{"formula": "amorphous InGaZnO4 (cooled at 3 K/ps)", "case": "hydroxyl's O at an O vacancy holding two H (charge +2)", "xc": "HSE06 on r2SCAN geometries", "remark": "such values missed their lab check; a learned potential made the glass; some sites include a lasting rearrangement of the glass", "mean abs(C_Q) of ¹⁷O over 8 sites [MHz]": 5.13, "smallest magnitude of C_Q = e²qQ/h for ¹⁷O among 8 sites [MHz]": 2.78, "maximum absolute nuclear quadrupole coupling constant C_Q of oxygen-17 among 8 sites [MHz]": 6.91, "SD (1σ) of abs(C_Q) for ¹⁷O over 8 sites [MHz]": 1.22}
{"formula": "non-crystalline In–Ga–Zn oxide with [In]:[Ga]:[Zn] = 3:1:1", "case": "O atom (of those within 4 Å) whose 1s level changes most at an O vacancy holding two H (charge 0)", "xc": "HSE06 on r2SCAN geometries", "remark": "such values missed their lab check; a learned potential made the glass; some sites aren't minima in HSE06; some sites include a lasting rearrangement of the glass", "mean abs(C_Q) of ¹⁷O over 8 sites [MHz]": 3.82, "smallest magnitude of C_Q = e²qQ/h for ¹⁷O among 8 sites [MHz]": 2.24, "maximum absolute nuclear quadrupole coupling constant C_Q of oxygen-17 among 8 sites [MHz]": 5.98, "SD (1σ) of abs(C_Q) for ¹⁷O over 8 sites [MHz]": 1.29}
{"formula": "amorphous In-Zn oxide (In:Zn = 5:1)", "case": "O atom (of those within 4 Å) whose 1s level changes most at interstitial H (charge -1)", "xc": "LAK on r2SCAN geometries", "remark": "such values missed their lab check; a learned potential made the glass; some sites aren't minima in HSE06; some sites include a lasting rearrangement of the glass; most sites probably have a lower form", "size of the quadrupole coupling C_Q of ¹⁷O, mean over the 7 sites where it's bonded to 4 In [MHz]": 2.70}
{"formula": "non-crystalline In–Ga–Zn oxide with [In]:[Ga]:[Zn] = 3:2:1", "case": "O atom (of those within 4 Å) whose 1s level changes most at interstitial H (charge -1)", "xc": "r2SCAN", "remark": "such values missed their lab check; a learned potential made the glass; some sites aren't minima in HSE06; some sites include a lasting rearrangement of the glass; most sites probably have a lower form", "unsigned ¹⁷O QCC (C_Q), avg. of the 6 O(3 In, 1 Zn) sites [MHz]": 2.19}
{"formula": "non-crystalline In–Ga–Zn oxide with [In]:[Ga]:[Zn] = 1:1:2", "case": "O atom (of those within 4 Å) whose 1s level changes most at an O vacancy (charge 0)", "xc": "HSE06 on r2SCAN geometries", "remark": "such values missed their lab check; a learned potential made the glass; some sites may ionize in a larger cell; some sites aren't minima in HSE06; some sites include a lasting rearrangement of the glass", "mean abs(C_Q) of ¹⁷O over 32 sites [MHz]": 3.30, "smallest magnitude of C_Q = e²qQ/h for ¹⁷O among 32 sites [MHz]": 0.90, "maximum absolute nuclear quadrupole coupling constant C_Q of oxygen-17 among 32 sites [MHz]": 5.91, "SD (1σ) of abs(C_Q) for ¹⁷O over 32 sites [MHz]": 1.36, "unsigned ¹⁷O QCC (C_Q), avg. of the 4 O(2 Ga, 1 Zn) sites [MHz]": 5.16, "unsigned ¹⁷O QCC (C_Q), avg. of the 3 O(1 Ga, 3 Zn) sites [MHz]": 2.44}
{"formula": "amorphous In-Ga-Zn oxide (In:Ga:Zn = 1:4:1)", "case": "O atom (of those within 4 Å) whose 1s level changes most at an O vacancy holding one H (charge -1; with two electrons trapped on metals)", "xc": "HSE06 on r2SCAN geometries", "remark": "such values missed their lab check; a learned potential made the glass; some sites may ionize in a larger cell; some sites include a lasting rearrangement of the glass; most sites are probably less stable than at charge +1", "mean abs(C_Q) of ¹⁷O over 26 sites [MHz]": 4.66, "smallest magnitude of C_Q = e²qQ/h for ¹⁷O among 26 sites [MHz]": 1.89, "maximum absolute nuclear quadrupole coupling constant C_Q of oxygen-17 among 26 sites [MHz]": 7.76, "SD (1σ) of abs(C_Q) for ¹⁷O over 26 sites [MHz]": 1.47, "unsigned ¹⁷O QCC (C_Q), avg. of the 5 O(2 Ga, 1 Zn) sites [MHz]": 5.14, "size of the quadrupole coupling C_Q of ¹⁷O, mean over the 4 sites where it's bonded to 3 Ga [MHz]": 5.72}
{"formula": "amorphous In-Ga-O with In:Ga = 1:5", "case": "O atom (of those within 4 Å) whose 1s level changes most at interstitial H (charge -1)", "xc": "r2SCAN", "remark": "such values missed their lab check; a learned potential made the glass; some sites include a lasting rearrangement of the glass; most sites probably have a lower form", "mean abs(C_Q) of ¹⁷O over 32 sites [MHz]": 5.04, "smallest magnitude of C_Q = e²qQ/h for ¹⁷O among 32 sites [MHz]": 2.29, "maximum absolute nuclear quadrupole coupling constant C_Q of oxygen-17 among 32 sites [MHz]": 6.78, "SD (1σ) of abs(C_Q) for ¹⁷O over 32 sites [MHz]": 1.19, "size of the quadrupole coupling C_Q of ¹⁷O, mean over the 14 sites where it's bonded to 3 Ga [MHz]": 5.44, "unsigned ¹⁷O QCC (C_Q), avg. of the 3 O(2 In, 1 Ga) sites [MHz]": 4.88}
{"formula": "non-crystalline In–Ga–Zn oxide with [In]:[Ga]:[Zn] = 2:1:1", "case": "O atom (of those within 4 Å) whose 1s level changes most at an O vacancy holding one H (charge -1; with two electrons trapped on metals)", "xc": "r2SCAN", "remark": "such values missed their lab check; a learned potential made the glass; most sites may ionize in a larger cell; some sites aren't minima in HSE06; some sites include a lasting rearrangement of the glass; most sites are probably less stable than at charge +1", "size of the quadrupole coupling C_Q of ¹⁷O, mean over the 5 sites where it's bonded to 3 In [MHz]": 5.33, "unsigned ¹⁷O QCC (C_Q), avg. of the 3 O(3 In, 1 Zn) sites [MHz]": 2.06, "¹⁷O NQCC magnitude abs(C_Q), averaged over the 5 sites where it is bonded to 1 In, 1 Ga and 1 Zn [MHz]": 4.31}
{"formula": "amorphous Ga-Zn-O with Ga:Zn = 1:2", "case": "hydroxyl's O at interstitial H (charge -1; with two electrons trapped on metals)", "xc": "HSE06 on r2SCAN geometries", "remark": "such values missed their lab check; a learned potential made the glass; some sites may ionize in a larger cell; some sites aren't minima in HSE06; most sites include a lasting rearrangement of the glass; most sites are probably less stable than at charge +1", "mean abs(C_Q) of ¹⁷O over 32 sites [MHz]": 5.79, "smallest magnitude of C_Q = e²qQ/h for ¹⁷O among 32 sites [MHz]": 2.83, "maximum absolute nuclear quadrupole coupling constant C_Q of oxygen-17 among 32 sites [MHz]": 7.35, "SD (1σ) of abs(C_Q) for ¹⁷O over 32 sites [MHz]": 1.25, "size of the quadrupole coupling C_Q of ¹⁷O, mean over the 3 sites where it's bonded to 2 Ga [MHz]": 6.61, "unsigned ¹⁷O QCC (C_Q), avg. of the 5 O(1 Ga, 1 Zn) sites [MHz]": 6.35}
{"formula": "amorphous Ga-Zn oxide (Ga:Zn = 1:5)", "case": "hydroxyl's O at interstitial H (charge -1; with two electrons trapped on metals)", "xc": "r2SCAN", "remark": "such values missed their lab check; a learned potential made the glass; some sites may ionize in a larger cell; most sites include a lasting rearrangement of the glass; most sites are probably less stable than at charge +1", "size of the quadrupole coupling C_Q of ¹⁷O, mean over the 20 sites where it's bonded to 3 Zn [MHz]": 5.08}
{"formula": "amorphous In-Zn-O with In:Zn = 1:3", "case": "O atom (of those within 4 Å) whose 1s level changes most at interstitial H (charge -1)", "xc": "LAK on r2SCAN geometries", "remark": "such values missed their lab check; a learned potential made the glass; some sites may ionize in a larger cell; some sites aren't minima in HSE06; some sites include a lasting rearrangement of the glass; most sites probably have a lower form", "mean abs(C_Q) of ¹⁷O over 28 sites [MHz]": 2.52, "smallest magnitude of C_Q = e²qQ/h for ¹⁷O among 28 sites [MHz]": 0.50, "maximum absolute nuclear quadrupole coupling constant C_Q of oxygen-17 among 28 sites [MHz]": 4.67, "SD (1σ) of abs(C_Q) for ¹⁷O over 28 sites [MHz]": 1.10, "unsigned ¹⁷O QCC (C_Q), avg. of the 7 O(2 In, 2 Zn) sites [MHz]": 1.81, "unsigned ¹⁷O QCC (C_Q), avg. of the 13 O(1 In, 3 Zn) sites [MHz]": 2.57}
{"formula": "non-crystalline In–Ga–Zn oxide with [In]:[Ga]:[Zn] = 2:3:1", "case": "O atom (of those within 4 Å) whose 1s level changes most at an O vacancy (charge +2)", "xc": "LAK on r2SCAN geometries", "remark": "such values missed their lab check; a learned potential made the glass; some sites include a lasting rearrangement of the glass", "mean abs(C_Q) of ¹⁷O over 36 sites [MHz]": 3.89, "smallest magnitude of C_Q = e²qQ/h for ¹⁷O among 36 sites [MHz]": 1.36, "maximum absolute nuclear quadrupole coupling constant C_Q of oxygen-17 among 36 sites [MHz]": 6.31, "SD (1σ) of abs(C_Q) for ¹⁷O over 36 sites [MHz]": 1.31, "unsigned ¹⁷O QCC (C_Q), avg. of the 8 O(2 In, 1 Ga) sites [MHz]": 5.03, "¹⁷O NQCC magnitude abs(C_Q), averaged over the 5 sites where it is bonded to 2 In, 1 Ga and 1 Zn [MHz]": 2.65}
{"formula": "amorphous In-Zn-O with In:Zn = 1:2", "case": "hydroxyl's O at interstitial H (charge +1)", "xc": "LAK on r2SCAN geometries", "remark": "such values missed their lab check; a learned potential made the glass; some sites aren't minima in HSE06; some sites include a lasting rearrangement of the glass", "mean abs(C_Q) of ¹⁷O over 27 sites [MHz]": 5.31, "smallest magnitude of C_Q = e²qQ/h for ¹⁷O among 27 sites [MHz]": 2.67, "maximum absolute nuclear quadrupole coupling constant C_Q of oxygen-17 among 27 sites [MHz]": 7.44, "SD (1σ) of abs(C_Q) for ¹⁷O over 27 sites [MHz]": 1.36, "size of the quadrupole coupling C_Q of ¹⁷O, mean over the 3 sites where it's bonded to 2 In [MHz]": 5.45, "unsigned ¹⁷O QCC (C_Q), avg. of the 6 O(2 In, 1 Zn) sites [MHz]": 5.39}
{"formula": "non-crystalline In–Ga–Zn oxide with [In]:[Ga]:[Zn] = 3:1:2", "case": "hydroxyl's O at interstitial H (charge -1; with two electrons trapped on metals)", "xc": "LAK on r2SCAN geometries", "remark": "such values missed their lab check; a learned potential made the glass; most sites may ionize in a larger cell; some sites aren't minima in HSE06; some sites include a lasting rearrangement of the glass; most sites are probably less stable than at charge +1", "¹⁷O NQCC magnitude abs(C_Q), averaged over the 3 sites where it is bonded to 1 In, 1 Ga and 1 Zn [MHz]": 5.32, "unsigned ¹⁷O QCC (C_Q), avg. of the 3 O(1 In, 2 Zn) sites [MHz]": 5.59}